Calculated properties

Formula; Symmetry; Case; Method; Remark; Result
Hf4PdGa; P4/mcc; -; PBEsol+DMFT; -; "largest persistent d-electron local moment in the paramagnet 0.015 μB; max. instantaneous d moment 0.828 μB"
Nb2W2S5Se3; P1; Cl substituting for Se (site 1 of 3), 1 in 6; PBEsol+DMFT; -; "largest persistent d-electron local moment in the paramagnet 0.198 μB; max. instantaneous d moment 1.695 μB"
ordered Hf0.5Ti0.5Te2; P2/m, No. 10; -; PBEsol+DMFT; -; "largest persistent d-electron local moment in the paramagnet 0.128 μB; max. instantaneous d moment 1.532 μB; mass enhancement factor 1.111"
V2MnRu3; P4/mmm, No. 123; -; PBEsol+DMFT; not the ground state; "largest persistent d-electron local moment in the paramagnet 3.597 μB; max. instantaneous d moment 3.761 μB"
Ni3Cu2; R-3m, No. 166; (10-11) slab, film thickness 4.3 Å; PBEsol+DMFT; -; "largest persistent d-electron local moment in the paramagnet 0.692 μB; max. instantaneous d moment 1.033 μB; mass enhancement factor 3.510"
D022 VAl3; -; -; PBEsol+DMFT; -; "largest persistent d-electron local moment in the paramagnet 0.130 μB; max. instantaneous d moment 1.845 μB"
VNbO4; Pmma; -; PBEsol+DMFT; -; "largest persistent d-electron local moment in the paramagnet 1.553 μB; max. instantaneous d moment 2.016 μB"
Ti3Ir2RhIn3; P-62m, No. 189; -; PBEsol+DMFT; -; "largest persistent d-electron local moment in the paramagnet 0.147 μB; max. instantaneous d moment 1.589 μB; mass enhancement factor 1.150"
CoTeBr; C2/m; -; PBEsol+DMFT; -; "largest persistent d-electron local moment in the paramagnet 0.018 μB; max. instantaneous d moment 1.355 μB"
Zr2VMnGe2; P-4m2, No. 115; Cr_Mn, 1 out of 4; PBEsol+DMFT; -; "largest persistent d-electron local moment in the paramagnet 2.384 μB; max. instantaneous d moment 2.930 μB"
cubic Ti2C; -; Y_Ti, 1 out of 32; PBEsol+DMFT; -; "largest persistent d-electron local moment in the paramagnet 0.076 μB; max. instantaneous d moment 1.570 μB"
VSnPtS6; Cm; neutral S vacancy (next to 2 Sn and 1 V), 27-atom cell; PBEsol+DMFT; -; "largest persistent d-electron local moment in the paramagnet 2.100 μB; max. instantaneous d moment 2.478 μB"